| formula | symmetry | case | theory | remark | result | measured |
|---|---|---|---|---|---|---|
| alpha-V2O5 | Pmmn | on the r2SCAN+rVV10 structure | G₀W₀@r²SCAN | - | calculated band gap 3.10 eV | band gap 2.2 eV |
| film of cubic CsPbCl₃(100) on orthorhombic AgCuS(010) | - | - | r²SCAN+rVV10 with HSE06 band edges | this method missed its lab check | E_c(CsPbCl₃) - E_c(AgCuS) -0.39 eV | - |
| ZrMnAs₂ (zirconium manganese arsenide) | #129 | - | r²SCAN+SOC | - | orbital moment per Mn atom (M ∥ c) 0.024 μB; m_orb(Zr) for M ∥ a -0.007 μB; m_orb(Mn) for M ∥ a 0.023 μB | - |
| Al₅C₃N | #194 | nitrogen-on-carbon antisite defect, site 4f at 1/3 2/3 0.14, in the growth that favours it most | r²SCAN with HSE06 band edges | further charges may be stable | defect formation energy of the +1 charge state for E_F at the valence band edge -1.53 eV; defect formation energy of the 0 charge state for E_F at the valence band edge 0.77 eV | - |
| Tl₂Fe₃S₄ (thallium iron sulfide) | #72 | - | r²SCAN shifted to the HSE06 gap | - | long-wavelength index of refraction 2.85; high-frequency dielectric constant ε_∞ 8.12; refractive index at a wavelength of 589 nm 3.21; Δn (long-wavelength limit) 0.224; optical anisotropy Δn (589 nm) 0.503; direct absorption onset at α = 1 μm⁻¹ 1.78 eV | - |
| Ba₃O₁₈P₄V₂ | #2 | barium interstitial, in equilibrium with the phases into which the crystal would decompose | r²SCAN with HSE06 band edges | further charges may be stable | energy of defect formation with the Fermi level at the gap centre 1.68 eV | - |
| MgPd2PtO6 | Cmmm | electrons | HSE06+SOC | - | Seebeck coefficient α for a doping density of 1e+18/cm³ at 300 K -413 μV K⁻¹; Seebeck coefficient α for a doping density of 1e+19/cm³ at 300 K -235 μV K⁻¹; Seebeck coefficient α for a doping density of 1e+20/cm³ at 300 K -146 μV K⁻¹; Seebeck coefficient α for a doping density of 1e+21/cm³ at 300 K -112 μV K⁻¹ | - |
| Ca₂Al₂Hf₂O₉ (calcium aluminum hafnium oxide) | #60 | niobium substituting for hafnium | r²SCAN with HSE06 band edges | - | unpaired electron number in the q = -3 state 2 | - |
| amorphous Al₂MgO₄ | - | silver at an interstitial site, mean over sites | HSE06 | this method missed its lab check; a learned potential made the glass; only 2 of 6 sites gave a value | vertical charge transition level above the VBM, charge +3 to +2 1.56 eV; E_c − E_vert(+3→+2) 3.68 eV | - |
| scandium(III) sulfide (Sc₂S₃) | #70 | manganese substituting for scandium, site 16g at 0.12 0.12 0.04, in the growth that favours it most | r²SCAN with HSE06 band edges | - | energy of defect formation with the Fermi level at the gap centre 0.49 eV | - |
| aluminum thiophosphate (AlPS₄) | #112 | vacancy on the sulfur sublattice | DD-RSH-CAM | - | (0/+1) donor level above the valence band 1.19 eV; donor ionization energy (0/+1) 3.56 eV; (-2/0) transition level above the valence band 3.38 eV; (-2/0) transition level below the conduction band 1.36 eV | - |
| GaRhS₃ (gallium rhodium sulfide) | #62 | - | r²SCAN+SOC | - | intrinsic thermopower at 900 K -3 μV K⁻¹ | - |